DFT results

1. Al2LaCu (F-43m): LAK enthalpy of formation -0.2 eV per atom
2. MnCd3O4 (Pmmm): r2SCAN meta-GGA (remark: not the ground state) enthalpy of formation -1.4 eV per atom
3. Ga4Al3NAs6 (R3m): r2SCAN meta-GGA enthalpy of formation -0.4 eV per atom
4. Ag2GaBSe2S2 (C2): mBEEF enthalpy of formation -0.4 eV per atom